DFT results

Within optB88-vdW//rev-vdW-DF2, adsorbed Al(N(CH3)2)2Cl on the Al–Co-terminated (110) surface of CoAl (remark: the same calculation in rev-vdW-DF2 missed its lab check) is found to have an adsorption energy ΔE_ads (exothermic negative) of -2.74 eV and a formation energy (reference states: Al(s), CH4(g), NH3(g), HCl(g), H2(g)) of -0.88 eV.

Within r²SCAN+rVV10//rev-vdW-DF2, Ru(C2H5)Cp(CO)2 adsorbed on Ru(10-15) (remark: the same calculation in rev-vdW-DF2 missed its lab check) is found to have an adsorption energy ΔE_ads (exothermic negative) of -4.02 eV and an E_f (vs. Ru(s), CH4(g), H2O(g), H2(g)) of 8.52 eV.

Within rev-vdW-DF2, HN(CH3)2 adsorbed on N/Ti-terminated TiN(100) (remark: this method missed its lab check) is found to have an adsorption energy ΔE_ads (exothermic negative) of -1.03 eV and a ΔE_form with CH4, NH3 and H2 gases as the energy reference of 0.86 eV.

Within vdW-DF2, GaCl on clean Cu(111) (coverage 1.14 per nm², intact) (remark: the same calculation in r2SCAN+rVV10 missed its lab check) is found to have an adsorbate binding energy Eb (more negative = stronger binding) of -0.64 eV.

Within rev-vdW-DF2, Cl(ads) on Mo(110) predosed with Cl to 8.0 atoms per nm² (1.12 nm² cell) (remark: this method missed its lab check on clean surfaces; the layer rearranges into a higher form than its reference, and a lower one may exist) is found to have an adsorption energy ΔE_ads (exothermic negative) of -3.37 eV and a change in adsorption energy relative to the clean surface (positive = weaker binding) of 1.05 eV.

Ru(dmbd)(CO)3 adsorbed on Al-terminated RuAl(100) (dmbd: 2,3-dimethylbutadiene) was studied in RPBE//rev-vdW-DF2 (remark: the same calculation in rev-vdW-DF2 missed its lab check), where its adsorption energy ΔE_ads (exothermic negative) equals 0.25 eV and its E_f (vs. Ru(s), CH4(g), H2O(g), H2(g)) equals 12.44 eV.

SiH3(NEt2) adsorbed on fluorinated α-Al2O3(0001), with 15.3 bridging F per nm² (coverage 0.73 per nm², intact) was studied in RPBE-D3//r²SCAN+rVV10 (remark: not checked against measurements), where its adsorbate binding energy Eb (more negative = stronger binding) equals -0.41 eV.

GaMe3 adsorbed on α-cristobalite SiO2(101) with 4.9 F per nm² (coverage 0.61 per nm², intact) was studied in HSE06-D3//r²SCAN+rVV10 (remark: not checked against measurements), where its adsorbate binding energy Eb (more negative = stronger binding) equals -0.47 eV.

Within r²SCAN+rVV10, Hf(NEtMe)4 adsorbed on 4H-SiC(0001), with one H on each top Si atom (coverage 0.64 per nm², intact) (remark: not checked against measurements) is found to have an adsorbate binding energy Eb (more negative = stronger binding) of -0.61 eV.

Within rev-vdW-DF2, cod adsorbed on Ir(111) (cod: 1,5-cyclooctadiene) (remark: this method missed its lab check) is found to have an adsorption energy ΔE_ads (exothermic negative) of -2.07 eV and an E_f (vs. CH4(g), H2(g)) of 6.11 eV.

EtSH adsorbed on Si(100)-(2×1), with one OH and one H on each dimer, and every OH on the same side of the row (coverage 0.85 per nm², intact) was studied in RPA+rSE@PBEsol//r²SCAN+rVV10 (remark: not checked against measurements), where its adsorbate binding energy Eb (more negative = stronger binding) equals -0.55 eV.

Within rev-vdW-DF2, SiI2 adsorbed on Si-terminated ZrSi2(021) (axes c < a < b) (remark: this method missed its lab check) is found to have an adsorption energy ΔE_ads (exothermic negative) of -2.54 eV and a ΔE_form with HI, SiH4 and H2 gases as the energy reference of -2.62 eV.

adsorbed HF on Rh(111) was studied in r²SCAN+rVV10//rev-vdW-DF2 (remark: the same calculation in rev-vdW-DF2 missed its lab check; the slab's lower magnetic state isn't used), where its adsorption energy ΔE_ads (exothermic negative) equals -0.25 eV.

H2S on clean W(110) (coverage 0.88 per nm², intact) was studied in rev-vdW-DF2 (remark: the same calculation in r2SCAN+rVV10 missed its lab check; at best metastable, as a reacted form is lower in r2SCAN+rVV10), where its adsorbate binding energy Eb (more negative = stronger binding) equals -1.21 eV.

Within r²SCAN+rVV10, SiMe3(NEt2) adsorbed on amorphous HfO2 with 6.7 OH per nm² (coverage 0.84 per nm², intact) (remark: not checked against measurements; one small patch, and a learned potential made the glass) is found to have an adsorbate binding energy Eb (more negative = stronger binding) of -1.11 eV.

Within r²SCAN+rVV10, pyrrole adsorbed on bare Ge(100), with buckled dimers (p(2×2)) (coverage 0.78 per nm², intact) (remark: this method missed its lab check) is found to have an adsorbate binding energy Eb (more negative = stronger binding) of -1.08 eV.